Computed values

At the r2SCAN level, Ru2GaSn in P4/mmm shows a per-atom electron population of the occupied Sn(5s) states of 1.1, a Sn 5s-band center vs. E_F (occupied states) of -8.72 eV, a per-atom electron population of the occupied Sn(5p) states of 2.4 and a Sn 5p-band center vs. E_F (occupied states) of -4.42 eV.